First-principles data

hafnium silicate [P312] by DFT-PBEsol → calculated band gap 4.89 eV; vs measured: HfSiO4 (amorphous): band gap 6.0 eV
BaCaTi2O6 [Fm-3m], (111)-plane biaxial strain: +1.5% by vdW-DF-cx (remark: doubtful: the result may have an error that comes from the set-up or the analysis) → mean electron effective mass 0.58 m_e
zinc sulfide [P63mc], (0001)-plane biaxial strain: +1.6% by DFT-PBEsol → hole mass (harmonic mean over directions) 0.364 m_e, energy relative to the unstrained cell 4.254 meV/atom, mean in-plane stress, positive in tension 2.453 GPa; vs measured: unstrained ZnS (phase not stated): hole mass 0.57 m_e (average weighted mass)
GaIn5P3As3 [P3m1] by DFT (r2SCAN) → calculated band gap 0.37 eV
manganese selenide [R-3m] by DFT-PBEsol → lattice constant a 3.751 Å, lattice constant c 9.151 Å, density 5.982 g/cm³, mean distance to the nearest neighbour 2.649 Å; vs measured: MnSe (α, NaCl type, Fm-3m): density 5.456 g/cm³ (X-ray lattice constant)
scandium tantalate [I-4m2], uniaxial ε_[100] = +3%, ε_⊥ = 0 by DFT-PBEsol → mean electron effective mass 0.48 m_e
GePbCSn [P3m1] by DFT-PBEsol → formation energy 0.88 eV/atom
CuAu-I ordered In0.5Ga0.5As [P-4m2] by r²SCAN+D4 (remark: without LO-TO splitting) → highest zone-center phonon frequency 258 cm-1